Simulation summary

| Crystal | Symmetry | Functional | Elastic modulus C33 [GPa] | Elastic modulus C44 [GPa] | Hill-averaged Poisson ratio | HV (empirical estimate) [GPa] | vL (polycrystal) [km/s] | Isotropic aggregate VS [km/s] |
|---|---|---|---|---|---|---|---|---|
| wurtzite SiGe | #186 | GGA-PBEsol | 189.7 | 44.26 | 0.221 | 8.460 | 6.333 | 3.788 |